a bilayer of α-In2Se3 (fourfold side down) on α-In2Se3 (fourfold side up) in AcBbA AbBcA stacking (P⊥ = 8 GPa, sites bottom → top, anions uppercase) was studied in LDA (remark: not checked against measurements; a layer's own planes slip at some shifts, so it may keep its form only by symmetry; the stacking is a saddle in r2SCAN+rVV10 once the layers' own planes may shear), where its energy (enthalpy) relative to AcBbA BcCaB stacking equals 635.53 meV per unit cell and its van der Waals gap (distance between facing atomic planes) equals 3.112 Å.